{"compound": "gas-phase reaction cyclo[CH(SiI3)CHCHCHCH] → cyclo[CH(SiI2)CHCHCHCH] + I", "method": "a collision-limit estimate on ωB97M(2)//PBE0-D3(BJ) with Lindemann falloff", "remark": "not checked against measurements", "log10 of the upper-bound first-order rate constant (s⁻¹) at 300 °C under 100 Pa of N2": -9.6}
{"compound": "the gas-phase reaction SiF3CH3 → SiF3CH2 + H", "method": "a collision-limit estimate on CCSD(T)//PBE0-D3(BJ) with Lindemann falloff", "remark": "not checked against measurements", "log10 of the upper-bound first-order rate constant (s⁻¹) at 300 °C under 100 Pa of N2": -21.5}
{"compound": "gas-phase reaction Al(Me-amd)Cl2 → Al(Me-amd)Cl + Cl", "system": "Me-amd: N,N'-dimethylacetamidinate", "method": "a collision-limit estimate on r2SCAN-D4//PBE0-D3(BJ) with Lindemann falloff", "remark": "not checked against measurements", "log10 of the upper-bound first-order rate constant (s⁻¹) at 300 °C under 100 Pa of N2": -29.1}
{"compound": "the gas-phase reaction CH3CHNH → CH3CHN + H", "method": "a collision-limit estimate on PBE0-D3(BJ) with Lindemann falloff", "remark": "not checked against measurements", "log10 of the upper-bound first-order rate constant (s⁻¹) at 300 °C under 100 Pa of N2": -16.3}
{"compound": "gas-phase reaction Ru(C6H6)(chd) → Ru(chd) + C6H6", "system": "chd: 1,3-cyclohexadiene", "method": "a collision-limit estimate on ωB97M(2)//PBE0-D3(BJ) with Lindemann falloff", "remark": "not checked against measurements; far from the other functionals", "log10 of the upper-bound first-order rate constant (s⁻¹) at 300 °C under 100 Pa of N2": -13.4}
{"compound": "gas-phase reaction HBr → Br + H", "method": "a collision-limit estimate on ωB97M(2)//PBE0-D3(BJ) with Lindemann falloff", "remark": "not checked against measurements", "log10 of the upper-bound first-order rate constant (s⁻¹) at 300 °C under 100 Pa of N2": -25.6}
{"compound": "gas-phase reaction MoO2F2 → MoOF2 + O", "method": "a collision-limit estimate on CCSD(T)//PBE0-D3(BJ) with Lindemann falloff", "remark": "not checked against measurements", "log10 of the upper-bound first-order rate constant (s⁻¹) at 300 °C under 100 Pa of N2": -38.5}
{"compound": "gas-phase reaction AlH2(MeCp) → AlH + cyclo[C(CH3)CHCH2CHCH]", "method": "transition-state theory on ωB97M-V//PBE0-D3(BJ) with Lindemann falloff", "remark": "this method missed its lab check on main-group rates; a bond opens before this saddle, over an unknown barrier", "log10 of the upper-bound first-order rate constant (s⁻¹) at 300 °C under 100 Pa of N2": -6.9}